Simulation summary

At the DD-RSH-CAM level, interstitial Co in Al7BN8 [Cm] (an ordered alloy) shows a shortest Co–N bond length, q = +2 of 2.03 Å, a shortest Co–N bond length, q = +1 of 1.91 Å and a shortest Co–B bond length, q = 0 of 1.85 Å.